Computed values

[r2SCAN] spinel magnesium scandium selenide(1 1 1) (Fd-3m), top layer half a plane of Sc, then Mg, from the bulk band edges: electron affinity = 3.90 eV
[r2SCAN+U] SrV(BO3)2(1 0 -1) (P-1), top layer O, then half a plane of Sr and B, from the bulk band edges: electron affinity = 4.39 eV
[r2SCAN+rVV10] KBiSe2(10-14) (R-3m), top layer Se, then KBi, from the bulk band edges: electron affinity = 3.41 eV
[r2SCAN] Sn(SeO3)2 (tin(IV) selenite) (P21/c), (0 1 1) surface, top layer O, then Se and O, from the bulk band edges: electron affinity = 4.18 eV
[HSE06] Y2Si9B36C (Cm), (20-1) surface, ending in half a plane of Y over Si, from the bulk band edges: electron affinity = 3.30 eV
[r2SCAN] AlF3 (P4/mbm), (310) surface, ending in AlF3 over 2 F, from the bulk band edges: electron affinity = 1.99 eV
[r2SCAN] La2O2Te (lanthanum oxytelluride) (I4/mmm), (1 0 1) surface, top layer La, then O, from the bulk band edges: electron affinity = 0.40 eV
[HSE06] Ag2Al2TeSe3(1 1 0) (C2), top layer Ag, then Se, from the bulk band edges: electron affinity = 3.71 eV
[HSE06] Na2Mg2FeH8(0 1 0) (Pbam), top layer H, then NaH, from the bulk band edges: electron affinity = 1.08 eV
[r2SCAN] Sr2LaTa3O11(0 1 0) (Immm), top layer half a plane of O, then half a plane of O and Sr2LaTa3O3, from the bulk band edges: electron affinity = 3.81 eV
[HSE06] AgCSO3F3 (silver trifluoromethanesulfonate) (R-3), (0001) surface, top layer 3 F, then C, from the bulk band edges: electron affinity = 3.15 eV
[r2SCAN] enargite Cu3AsS4(1 0 0), top layer Cu2S2, then CuAsS2, from the bulk band edges: electron affinity = 5.57 eV
[HSE06] LiSr4Si4N8F(1 1 0) (P4nc), top layer half a plane of N, then Si, from the bulk band edges: electron affinity = 1.11 eV
[r2SCAN+rVV10] CsCu2Br3(1 3 1) (Cmcm), top layer Cu, then Br, from the bulk band edges: electron affinity = 2.85 eV
[HSE06] Mg2CdZnS4 (I-42m), (101) surface, ending in half a plane of S over Cd, from the bulk band edges: electron affinity = 3.02 eV
[r2SCAN] copper(II) molybdate-III(0 0 1) (P-1), top layer O, then O and Mo, from the bulk band edges: electron affinity = 7.12 eV
[HSE06] Hf3GeO8(1 0 0) (P-43m), top layer 2 O, then HfGe, from the bulk band edges: electron affinity = 2.62 eV
[HSE06] CdZnTeSe(0 1 0) (Cc), top layer CdTe, then ZnSe, from the bulk band edges: electron affinity = 4.09 eV
[HSE06] InSb2S4Cl(0 0 1) (C2/m), top layer S, then In, from the bulk band edges: electron affinity = 4.40 eV
[HSE06] Pr(HF)(BF4)2F(1 0 -1) (P21/m), top layer F (out of 4 F), then F (out of F2B), H, FB (out of F2B), 3 F (out of 4 F) and FB, from the bulk band edges (remark: 4f levels left out): electron affinity = 2.18 eV
[HSE06] LiNb3O8 (P21/c), (101) surface, ending in 4 O over 4 O and LiNb3, from the bulk band edges: electron affinity = 4.95 eV
[HSE06] double perovskite Nd2CoMnO6(1 0 -1), top layer O, then O and O, from the bulk band edges (remark: 4f levels left out): electron affinity = 3.61 eV
[HSE06] Ba3TiO5(1 1 2) (I4/mcm), top layer half a plane of Ba, then O, from the bulk band edges: electron affinity = -0.94 eV
[HSE06] monoclinic Sr2MnMoO6(1 0 -1), top layer O, then O and O, from the bulk band edges: electron affinity = 3.56 eV